Simulation summary

crystal  space group  system  method  λ_ep  mean free path of electrons at 300 K [nm]
La-Y-Ag-Zn compound LaYAgZn  F4̄3m  -  DFT-r2SCAN  0.570  3.404
Al-Ru compound AlRu  P4/mmm  -  DFT-PBEsol  0.359  8.979
Zr-Ag-In compound Zr₂AgIn  Cmmm  -  DFT-r2SCAN  0.568  4.176
Ba-La-Pt compound BaLaPt₄  F4̄3m  on the lattice of CaLaPt4  DFT-r2SCAN  0.710  4.570